We ran harmonic transition-state theory on rev-vdW-DF2 on the surface reaction NH3* + F* → NH2* + HF* on the Al-terminated RuAl(100) surface (remark: this method missed its lab check on barriers) and found that its log10 of the backward rate constant in s⁻¹ (300 °C, per site at unit coverages) is 10.5.

When *SiH2Br2 → *SiHBr2 + *H on NbSi2(10-12) (Si-terminated) is calculated with harmonic transition-state theory on optB88-vdW//rev-vdW-DF2 (remark: the same calculation in rev-vdW-DF2 missed its lab check on barriers; it probably has a faster way to split), the log10 of the backward rate constant in s⁻¹ (300 °C, per site at unit coverages) is 9.3 and the log10 of the reaction probability per collision from the gas (300 °C) is 0.0.

We ran harmonic transition-state theory on r2SCAN+rVV10//rev-vdW-DF2 on the reaction CH* → C* + H* on Si-terminated HfSi(210) (axes b < c < a) (remark: the same calculation in rev-vdW-DF2 missed its lab check on barriers; the surface itself rearranges) and found that its log10 of the backward rate constant in s⁻¹ (300 °C, per site at unit coverages) is 7.5.

We ran harmonic transition-state theory on rev-vdW-DF2 on the reaction Cu(CH3C(O)CHC(CH2)O)* → Cu* + CH3C(O)CHC(CH2)O* on Al-terminated θ-CuAl2(001) (remark: this method missed its lab check on barriers; the surface itself rearranges) and found that its log10 of the backward rate constant in s⁻¹ (300 °C, per site at unit coverages) is 4.7.

We ran harmonic transition-state theory on r2SCAN+rVV10//rev-vdW-DF2 on the elementary step *SiCl3OC(CH3)(CHC(CH3)(O)) → *SiCl2OC(CH3)(CHC(CH3)(O)) + *Cl on the Si termination of PtSi(011) (cell axes b < a < c) (remark: the same calculation in rev-vdW-DF2 missed its lab check on barriers) and found that its log10 of the backward rate constant in s⁻¹ (300 °C, per site at unit coverages) is -8.8 and its log10 of the reaction probability per collision from the gas (300 °C) is 0.0.

When AlH(Me-amd)* decomposition to AlH* and Me-amd* over Al/Ir-terminated IrAl(110) (Me-amd: N,N'-dimethylacetamidinate) is calculated with harmonic transition-state theory on RPBE//rev-vdW-DF2, the log10 of the backward rate constant in s⁻¹ (300 °C, per site at unit coverages) is 9.2.

When the reaction SiF3I* → SiF2I* + F* on Si-terminated IrSi(011) (axes b < a < c) is calculated with harmonic transition-state theory on RPBE//rev-vdW-DF2 (remark: the path may rise further; only an estimate, as no saddle converged; further bonds break past the saddle), the log10 of the backward rate constant in s⁻¹ (300 °C, per site at unit coverages) is -5.2 and the log10 of the reaction probability per collision from the gas (300 °C) is -12.3.

We ran harmonic transition-state theory on RPBE//rev-vdW-DF2 on C2H4* → 2 CH2* on Al-terminated Al3Ti(110) and found that its log10 of the backward rate constant in s⁻¹ (300 °C, per site at unit coverages) is 1.5 and its log10 of the reaction probability per collision from the gas (300 °C) is -14.6.